Simulation summary

crystal, symmetry, system, functional, remark, result
C₃NbTiW, P3m1, constrained to the NbWSiC₃ lattice, HSE06, without LO-TO splitting, ω_max(Γ) 767 1/cm
CaHgNaSb, F4̄3m, -, WC, -, hole effective mass (harmonic mean over directions) 0.150 m₀
LuN₃W, P2₁/m, -, PET-MAD-S 1.6 (machine-learned potential), -, E_f -1.17 eV/atom
Ga₂SSe₂, Imm2, -, HLE17, -, hole effective mass (harmonic mean over directions) 1.446 m₀
Nb₂Rh₃W, P4/mmm, -, r2SCAN+rVV10, -, average volume per atom 15.1 A^3/atom
Ga₄SSe₇, P1, -, DD-r2SCANH, -, computed VBM–CBM gap 1.91 eV
La4In2O, I4/mmm, -, PBEsol, -, elastic stiffness constant C33 67.13 GPa; elastic stiffness constant C44 7.53 GPa; ν_H 0.360; longitudinal sound speed in the polycrystalline material 3.484 km/s; polycrystalline shear wave velocity 1.631 km/s; Θ_D (elastic) 178.5 K
CaRuPb2O6, R-3, -, PBEsol+DMFT, -, computed VBM–CBM gap 0.00 eV
AuRuScZr, P4mm, constrained to the ScZrRuRh lattice, rev-vdW-DF2, doubtful, average v_F 4.109 10⁵ m/s
BaFLaS₂, P4/nmm, "(100) biaxial strain, ε = -1%", r2SCAN+D4, -, E_strain 1.595 meV/atom; mean biaxial stress (tension positive) -0.992 GPa
As₂Ga₅P₂Sb, R3m, -, GFN1-xTB (tight binding), -, G_Hill 26.85 GPa; E_Hill 70.22 GPa; elastic stiffness constant C11 99.03 GPa; elastic stiffness constant C12 47.15 GPa; elastic stiffness constant C13 34.19 GPa; elastic stiffness constant C33 119.1 GPa
Sc3GaO, Pm-3m, -, PBEsol, -, bulk modulus B 114 GPa
MgCdSTe, P3m1, -, PBEsol, -, E_f -0.73 eV/atom
BeCl₃Cs, Cmc2₁, -, PET-OMAD-S (machine-learned potential), -, average volume per atom 29.0 A^3/atom
ZrPt2, Immm, -, HSE06, -, softest optical mode frequency at q = 0 (negative if unstable) 86.71 1/cm
Sc3TaO7, C2221, -, PBEsol, -, E_f -3.34 eV/atom